{"formula": "bare Ru(0001) surface", "case": "ordered monolayer of the phosphonic acid C18H39O3P (R-PO(OH)2 → RPO3* + H2, R = octadecyl), grafting density 3.97 molecules/nm², 1 per simulation cell", "xc": "optB88-vdW on rev-vdW-DF2 geometries", "remark": "not checked against measurements", "reaction energy per molecule (from the uncoated surface and the gas, negative if favourable) [eV]": -4.10}
{"formula": "bare NiAl(110)", "case": "ordered monolayer of the carboxylic acid C12H24O2 (R-COOH → RCOO* + ½ H2, R = undecyl), 4.33 molecules per nm², 1 per cell", "xc": "BEEF-vdW on rev-vdW-DF2 geometries", "remark": "not checked against measurements", "reaction energy per molecule (from the uncoated surface and the gas, negative if favourable) [eV]": -2.12, "work function of the uncoated surface [eV]": 4.93}
{"formula": "bare Au(111) surface", "case": "ordered monolayer of the phosphonic acid C2H7O3P (R-PO(OH)2 → RPO3H* + ½ H2, R = ethyl), grafting density 3.92 molecules/nm², 2 per simulation cell", "xc": "BEEF-vdW on rev-vdW-DF2 geometries", "remark": "not checked against measurements; without the herringbone reconstruction", "reaction energy per molecule (from the uncoated surface and the gas, negative if favourable) [eV]": -0.06, "work function of the uncoated surface [eV]": 5.39}
{"formula": "bare MgO(100)", "case": "ordered monolayer of the sulfonic acid C18H38O3S (R-SO3H → RSO3* + H*, R = octadecyl, H* on a surface anion), 3.25 molecules per nm², 2 per cell", "xc": "optB88-vdW on rev-vdW-DF2 geometries", "remark": "not checked against measurements", "reaction energy per molecule (from the uncoated surface and the gas, negative if favourable) [eV]": -4.20}
{"formula": "clean GaN(101̄0) surface", "case": "ordered monolayer of the thiol C7H8S (R-SH → RS* + H*, R = benzyl, H* on a surface anion), grafting density 4.06 molecules/nm², 2 per simulation cell", "xc": "optB88-vdW on rev-vdW-DF2 geometries", "remark": "not checked against measurements", "reaction energy per molecule (from the uncoated surface and the gas, negative if favourable) [eV]": -3.30}
{"formula": "bare Ni(111) surface", "case": "ordered monolayer of the phosphonic acid C11H23O3P (R-PO(OH)2 → RPO3H* + ½ H2, R = undec-10-enyl), grafting density 4.81 molecules/nm², 1 per simulation cell", "xc": "BEEF-vdW on rev-vdW-DF2 geometries", "remark": "not checked against measurements", "reaction energy per molecule (from the uncoated surface and the gas, negative if favourable) [eV]": -1.77, "work function of the uncoated surface [eV]": 5.28}
{"formula": "ZrO₂(1̄11) (monoclinic, clean surface)", "case": "ordered monolayer of the carboxylic acid C12H22O2 (R-COOH → RCOO* + H*, R = undec-10-enyl, H* on a surface anion), grafting density 4.51 molecules/nm², 2 per simulation cell", "xc": "optB88-vdW on rev-vdW-DF2 geometries", "remark": "not checked against measurements", "reaction energy per molecule (from the uncoated surface and the gas, negative if favourable) [eV]": -3.16}
{"formula": "clean AlN(101̄0) surface", "case": "ordered monolayer of the phosphonic acid C11H25O3P (R-PO(OH)2 → RPO3H* + H*, R = undecyl, H* on a surface anion), grafting density 2.59 molecules/nm², 2 per simulation cell", "xc": "BEEF-vdW on rev-vdW-DF2 geometries", "remark": "not checked against measurements; protons moved, so the layer isn't quite the equation's product", "reaction energy per molecule (from the uncoated surface and the gas, negative if favourable) [eV]": -6.77}
{"formula": "bare Ta(110) surface", "case": "ordered monolayer of the alcohol C10H5F17O (R-OH → RO* + ½ H2, R = 1H,1H,2H,2H-perfluorodecyl), grafting density 2.61 molecules/nm², 1 per simulation cell", "xc": "optB88-vdW on rev-vdW-DF2 geometries", "remark": "not checked against measurements", "reaction energy per molecule (from the uncoated surface and the gas, negative if favourable) [eV]": -3.36}
{"formula": "clean TiN(100) surface", "case": "ordered monolayer of the phosphonic acid C12H24F3O3P (R-PO(OH)2 → RPO3H* + ½ H2, R = 12,12,12-trifluorododecyl), grafting density 4.48 molecules/nm², 2 per simulation cell", "xc": "optB88-vdW on rev-vdW-DF2 geometries", "remark": "not checked against measurements", "reaction energy per molecule (from the uncoated surface and the gas, negative if favourable) [eV]": -4.66}
{"formula": "bare GeO₂(110) in the rutile structure", "case": "ordered monolayer of the sulfonic acid C8H18O3S (R-SO3H → RSO3* + H*, R = octyl, H* on a surface anion), grafting density 3.74 molecules/nm², 2 per simulation cell", "xc": "r2SCAN+rVV10 on rev-vdW-DF2 geometries", "remark": "not checked against measurements; sensitive to the slab's thickness", "reaction energy per molecule (from the uncoated surface and the gas, negative if favourable) [eV]": -2.87}
{"formula": "bare rutile TiO2(110)", "case": "ordered monolayer of the phosphonic acid C6H6F9O3P (R-PO(OH)2 → RPO3H* + H*, R = 1H,1H,2H,2H-perfluorohexyl, H* on a surface anion), 3.49 molecules per nm², 2 per cell", "xc": "rev-vdW-DF2", "remark": "not checked against measurements; sensitive to the slab's thickness; protons moved, so the layer isn't quite the equation's product", "reaction energy per molecule (from the uncoated surface and the gas, negative if favourable) [eV]": -2.63, "reaction energy per area (from the uncoated surface and the gas, negative if favourable) [eV/nm²]": -9.2}
{"formula": "bare Ag(111)", "case": "ordered monolayer of the phosphonic acid C2H7O3P (R-PO(OH)2 → RPO3H* + ½ H2, R = ethyl), 3.47 molecules per nm², 1 per cell", "xc": "rev-vdW-DF2", "remark": "not checked against measurements", "reaction energy per molecule (from the uncoated surface and the gas, negative if favourable) [eV]": -1.18, "reaction energy per area (from the uncoated surface and the gas, negative if favourable) [eV/nm²]": -4.1, "work function of the uncoated surface [eV]": 4.80}
{"formula": "clean β-Ga₂O₃ (010) surface", "case": "ordered monolayer of the phosphonic acid C4H11O3P (R-PO(OH)2 → RPO3H* + H*, R = butyl, H* on a surface anion), grafting density 1.46 molecules/nm², 1 per simulation cell", "xc": "BEEF-vdW on rev-vdW-DF2 geometries", "remark": "not checked against measurements; the uncoated surface has a lower, rebuilt form; protons moved, so the layer isn't quite the equation's product", "reaction energy per molecule (from the uncoated surface and the gas, negative if favourable) [eV]": -3.97}
{"formula": "bare Pd(111)", "case": "ordered monolayer of the phosphonic acid C6H7O3P (R-PO(OH)2 → RPO3H* + ½ H2, R = phenyl), 4.36 molecules per nm², 2 per cell", "xc": "r2SCAN+rVV10 on rev-vdW-DF2 geometries", "remark": "not checked against measurements; r2SCAN+rVV10's magnetism here may be an artefact; without spin, though the layer may be magnetic", "reaction energy per molecule (from the uncoated surface and the gas, negative if favourable) [eV]": -1.53}
{"formula": "clean ZrN(100) surface", "case": "ordered monolayer of the thiol C4H10S (R-SH → RS* + ½ H2, R = butyl), grafting density 3.82 molecules/nm², 2 per simulation cell", "xc": "BEEF-vdW on rev-vdW-DF2 geometries", "remark": "not checked against measurements", "reaction energy per molecule (from the uncoated surface and the gas, negative if favourable) [eV]": -1.81, "work function of the uncoated surface [eV]": 2.71}
{"formula": "bare θ-TaN(0001), ending in Ta", "case": "ordered monolayer of the amine C4H11N (R-NH2 → RNH2*, R = butyl), grafting density 3.84 molecules/nm², 2 per simulation cell", "xc": "BEEF-vdW on rev-vdW-DF2 geometries", "remark": "not checked against measurements; the uncoated surface has a lower, rebuilt form", "reaction energy per molecule (from the uncoated surface and the gas, negative if favourable) [eV]": -1.02}
{"formula": "bare Mo(110) surface", "case": "ordered monolayer of the thiol C7H8S (R-SH → RS* + ½ H2, R = benzyl), grafting density 3.58 molecules/nm², 1 per simulation cell", "xc": "rev-vdW-DF2", "remark": "not checked against measurements", "reaction energy per molecule (from the uncoated surface and the gas, negative if favourable) [eV]": -2.95, "reaction energy per area (from the uncoated surface and the gas, negative if favourable) [eV/nm²]": -10.6, "work function of the uncoated surface [eV]": 4.84}
{"formula": "bare Al(111)", "case": "ordered monolayer of the alkyne C6H10 (R-C≡CH → RCC* + ½ H2, R = butyl), 3.63 molecules per nm², 1 per cell", "xc": "r2SCAN+rVV10 on rev-vdW-DF2 geometries", "remark": "not checked against measurements; a thicker slab binds a little more weakly", "reaction energy per molecule (from the uncoated surface and the gas, negative if favourable) [eV]": -0.82}
{"formula": "hydroxylated wurtzite ZnO(0001), with 5.6 bridging OH per nm²", "case": "ordered monolayer of the silanetriol C6H8O3Si (O-H* + R-Si(OH)3 → O-Si(OH)2R* + H2O, R = phenyl), grafting density 3.7 molecules/nm², 2 per simulation cell", "xc": "r2SCAN+rVV10 on rev-vdW-DF2 geometries", "remark": "not checked against measurements; the polar slab has an unscreened field; the silanes aren't cross-linked; protons moved, so the layer isn't quite the equation's product; includes a rearrangement of the surface", "reaction energy per molecule (from the uncoated surface and the gas, negative if favourable) [eV]": -1.95}
{"formula": "bare Nb(110) surface", "case": "ordered monolayer of the thiol C10H5F17S (R-SH → RS* + ½ H2, R = 1H,1H,2H,2H-perfluorodecyl), grafting density 3.26 molecules/nm², 1 per simulation cell", "xc": "BEEF-vdW on rev-vdW-DF2 geometries", "remark": "not checked against measurements", "reaction energy per molecule (from the uncoated surface and the gas, negative if favourable) [eV]": -3.25, "work function of the uncoated surface [eV]": 4.68}
{"formula": "bare tetragonal SrTiO3(001), TiO2-ended", "case": "ordered monolayer of the sulfonic acid C4H10O3S (R-SO3H → RSO3* + H*, R = butyl, H* on a surface anion), grafting density 2.2 molecules/nm², 2 per simulation cell", "xc": "optB88-vdW on rev-vdW-DF2 geometries", "remark": "not checked against measurements", "reaction energy per molecule (from the uncoated surface and the gas, negative if favourable) [eV]": -3.22}
{"formula": "bare rutile SnO2(110)", "case": "ordered monolayer of the carboxylic acid C7H6O2 (R-COOH → RCOO* + H*, R = phenyl, H* on a surface anion), 3.11 molecules per nm², 2 per cell", "xc": "r2SCAN+rVV10 on rev-vdW-DF2 geometries", "remark": "not checked against measurements; sensitive to the slab's thickness", "reaction energy per molecule (from the uncoated surface and the gas, negative if favourable) [eV]": -2.91}
{"formula": "bare Co(0001) surface", "case": "ordered monolayer of the alcohol C12H26O (R-OH → RO* + ½ H2, R = dodecyl), grafting density 3.81 molecules/nm², 1 per simulation cell", "xc": "BEEF-vdW on rev-vdW-DF2 geometries", "remark": "not checked against measurements", "reaction energy per molecule (from the uncoated surface and the gas, negative if favourable) [eV]": -1.29, "work function of the uncoated surface [eV]": 5.14}